DFT results

| Formula | Space group | Theory | Result |
|---|---|---|---|
| Mo1 N6 Nb5 | #187 | PET-OMat-S (machine-learned potential) | volume 11 Å³/atom |
| Zr3SnO8 | R-3 | PBEsol | hole mass (harmonic mean over directions) 3.096 m_e |
| Se1 Te7 W4 | #6 | LDA+SOC | calculated band gap 0.0 eV |
| Fe1 In2 Mn1 O6 | #187 | PBEsol | lattice constant a 3.350 Å; lattice constant c 12.03 Å; density 6.201 g/cm³; mean distance to the nearest neighbour 1.992 Å; shortest distance from Mn to its first shell of neighbours 1.897 Å; longest distance from Mn to its first shell of neighbours 1.934 Å |